Compound  Symmetry  System  Functional  Remark  Result
normal spinel MgAl2O4  -  Cu on the Mg site (Cu_Mg)  r2SCAN  the spin is unsure  number of unpaired electrons in the +2 charge state 3; number of unpaired electrons in the +1 charge state 2; number of unpaired electrons in the 0 charge state 1; number of unpaired electrons in the -1 charge state 0.0; Cu site-projected magnetic moment inside the PAW augmentation sphere, defect charge +2 1.00 μ_B; Cu site-projected magnetic moment inside the PAW augmentation sphere, defect charge +1 0.94 μ_B
α-AlF3  -  Zr on the Al site (Zr_Al)  r2SCAN  the spin is unsure  number of unpaired electrons in the +1 charge state 0.0; number of unpaired electrons in the 0 charge state 1; number of unpaired electrons in the -1 charge state 0.0; Zr site-projected magnetic moment inside the PAW augmentation sphere, defect charge 0 0.78 μ_B
hexagonal La2O3  -  C on the O site (C_O), substitutional site 1a, first coordination shell 6 × La and 6 × O, average site-to-neighbour distance 2.94 Å  r2SCAN  the spin is unsure  number of unpaired electrons in the +6 charge state 0.0; number of unpaired electrons in the +4 charge state 0.0; number of unpaired electrons in the +2 charge state 2; number of unpaired electrons in the 0 charge state 2; number of unpaired electrons in the -1 charge state 1; number of unpaired electrons in the -2 charge state 0.0
3C-SiC  F-43m  Sc on Si's site  r2SCAN  -  number of unpaired electrons in the 0 charge state 1; number of unpaired electrons in the -1 charge state 0.0
Y3Al5O12 garnet  -  Ti on the Y site (Ti_Y)  r2SCAN  the spin is unsure  number of unpaired electrons in the +1 charge state 0.0; number of unpaired electrons in the 0 charge state 1; number of unpaired electrons in the -1 charge state 2; Ti site-projected magnetic moment inside the PAW augmentation sphere, defect charge 0 0.92 μ_B; Ti site-projected magnetic moment inside the PAW augmentation sphere, defect charge -1 1.66 μ_B
zinc-blende AlP  F-43m  Sb on P's site  r2SCAN  -  number of unpaired electrons in the +1 charge state 1; number of unpaired electrons in the 0 charge state 0.0; Sb site-projected magnetic moment inside the PAW augmentation sphere, defect charge +1 0.14 μ_B
monoclinic GaAl7N8  Cm  Zr on the Al site (Zr_Al), ordered alloy, Wyckoff position 4b, coordinated by 4 N at an average distance of 1.89 Å  r2SCAN  -  number of unpaired electrons in the +1 charge state 0.0; number of unpaired electrons in the 0 charge state 1
FeSi-type RuSi  -  Na at an interstitial site (Na_i)  r2SCAN  a lower state may be missing  number of unpaired electrons in the +1 charge state 0.0; number of unpaired electrons in the 0 charge state 1